1. Os_Mo in free-standing monolayer 2H-MoSe₂: rev-vdW-DF2 (remark: such values missed their lab check) acceptor level (0/-1) above E_v 1.65 eV, acceptor level (0/-1) below E_c -0.16 eV, (0/-1) charge transition level relative to the vacuum level -3.88 eV
2. gas-phase ion-pair formation e⁻ + SiH2(vinyl) → SiH(vinyl)⁺ + H⁻ + e⁻: B2GP-PLYP-D3(BJ)//ωB97X-D3(BJ) (remark: not checked against measurements) thermochemical threshold at 0 K 10.38 eV
3. FE BaTiO₃ (tetragonal, P4mm, (001) orientation) between the Rh-terminated faces of two RhAl(001) electrodes shorted together, 16 cation planes thick, ending in TiO2 below and BaO above, CsCl-type RhAl strained to fit the film, abrupt single-domain model, polarized toward the top interface, reached by spontaneous reversal from the opposite polarity, planes counted from the interface that the polarization points away from: r2SCAN+rVV10 (remark: not checked against measurements; the electrode is strained by up to 5.7%) average cation Bader charge in cation layer 13 2.28 e, average cation Bader charge in cation layer 14 1.56 e, average cation Bader charge in cation layer 15 2.27 e, average cation Bader charge in cation layer 16 1.51 e
4. α-quartz silicon(IV) oxide (P3₂21, trigonal), (F(O) + Al(Si)) complex, charge +1, spin 1/2, about C1 symmetry, nucleus: Al with 3 O at 1.65 to 1.72 Å and 1 F at 1.81 Å, part of the defect, 1.72 Å from the atom with the most spin: PBEsol on HSE06 geometries (remark: HSE06, which gave the structure, may spread the hole too far) ²⁷Al quadrupolar coupling constant -17.8 MHz, ∫(ρ↑ − ρ↓) dV over the atom's Voronoi cell -0.006 electrons
5. ceria (cerium(IV) oxide), point defect Znᵢ, growth conditions chosen to minimise the dopant's formation energy, Zn chemical potential 0 eV referenced to the element: r2SCAN with HSE06 band edges (remark: a lower state may be missing; not checked against measurements) defect formation energy of the +2 charge state for E_F at the valence band edge -3.09 eV, formation energy for E_F in the middle of the band gap 0.54 eV
6. 4H-carborundum (P6₃mc, hexagonal), (Oᵢ + As(Si)) complex, 4H, q = -1, Si site (4 × C at 1.88–1.89 Å): r²SCAN (remark: such values missed their lab check) initial-state Si 2p core-level shift ΔE_B with respect to the perfect crystal for the atom at 3.0 Å from the defect centre -0.59 eV, initial-state C 1s core-level shift ΔE_B with respect to the perfect crystal for the atom at 3.1 Å from the defect centre 0.58 eV, initial-state C 1s core-level shift ΔE_B with respect to the perfect crystal for the atom at 3.3 Å from the defect centre -1.22 eV, initial-state C 1s core-level shift ΔE_B with respect to the perfect crystal for the atom at 3.4 Å from the defect centre -1.21 eV, initial-state Si 2p core-level shift ΔE_B with respect to the perfect crystal for the atom at 3.7 Å from the defect centre -0.08 eV, initial-state C 1s core-level shift ΔE_B with respect to the perfect crystal for the atom at 3.8 Å from the defect centre -0.60 eV
7. zirconium boride (ZrB₂) (P6/mmm, hexagonal), AlB₂-type, (101̄0)[0001] shear, other stress components relaxed: GGA-PBEsol true shear stress τ at γ = 21% 46.0 GPa, true shear stress τ at γ = 24.5% 50.0 GPa, true shear stress τ at γ = 28% 52.8 GPa, true shear stress τ at γ = 29.8% 53.0 GPa
8. bixbyite indium sesquioxide (Ia3̄, cubic), point defect Zr(In), In position of site symmetry C2, defect charge +1, electron-phonon scattering not included: r2SCAN + T-matrix and Boltzmann transport (remark: this method missed its lab check on dopants that give free carriers; the defect's scattering is probably a little low) defect density required to reduce the lattice thermal conductivity by 10% at 300 K 5.2e+20 cm⁻³